Crystal, Space group, Theory, Result
monoclinic Bi₂Si₂O₇, #12, B3LYP, computed band gap 3.86 eV
MoSn15Ge32Si16, P-4, r2SCAN meta-GGA, density 4.92 g/cm³; energy above competing phases 98 meV/atom; cohesive energy 3.88 eV/atom; states at Fermi level 0.00 per eV per atom